Calculated properties

We ran GGA-PBE on SnSiO4 (P21) (+3% uniaxial strain along [010]) and found that its average electron effective mass is 0.60 m_0.
We ran GGA-PBEsol on AlGaMgO4 (R3m) and found that its average electron effective mass is 0.30 m_0.
We ran GGA-PBEsol on ordered AlAs₀.₅Sb₀.₅ (P-4m2) (-3% uniaxial strain along [100]) and found that its average electron effective mass is 0.14 m_0.
When ordered SrHf₀.₅Ti₀.₅O₃ (Pmm2) is calculated with r2SCAN+rVV10, the average electron effective mass is 1.33 m_0.
We ran LDA on ordered Sc₀.₆Ga₀.₂Al₀.₂N (Cm) and found that its average electron effective mass is 0.37 m_0.
We ran r²SCAN on SnHfSr₂O₆ (C2/m) and found that its average electron effective mass is 0.40 m_0.
We ran GGA-PBE on alpha-Si3N4 (P31c) (-1% biaxial strain in the (0001) plane) and found that its average electron effective mass is 0.70 m_0. As measured, Si3N4 (amorphous) has an electron mass of 0.5 m_e (film, approximate value).
When ZrSi2O6 (C2/c) is calculated with GGA-PBE (remark: doubtful), the average electron effective mass is 4.91 m_0.
We ran GLLB-SC on vacancy-ordered double perovskite Rb2SnBr6 (Fm-3m) and found that its average electron effective mass is 0.47 m_0.
When Sc₂ZnSiO₆ (I4/m) is calculated with GLLB-SC, the average electron effective mass is 1.44 m_0.
When SrPbTi2O6 (Fm-3m) is calculated with r²SCAN, the average electron effective mass is 0.64 m_0.
When AlGa₂ScO₆ (R3) (+1.2% shear strain between [11-20] and [1-100]) is calculated with GGA-PBE, the average electron effective mass is 0.36 m_0.
When PbCd₅S₅Se (P3m1) (at 0.5 GPa) is calculated with GGA-PBE, the average electron effective mass is 0.22 m_0.
When a two-dimensional crystal of ordered SnGePI₀.₅Br₀.₅ (-0.75% biaxial strain in its plane) is calculated with GGA-PBE, the average electron effective mass is 0.21 m_0.
When ScAlN2 (P3m1) (at 10 GPa) is calculated with GGA-PBE, the average electron effective mass is 0.52 m_0.
When Sr3ZrTi2O9 (Cmmm) (-0.75% biaxial strain in the (001) plane) is calculated with r²SCAN, the average electron effective mass is 0.66 m_0.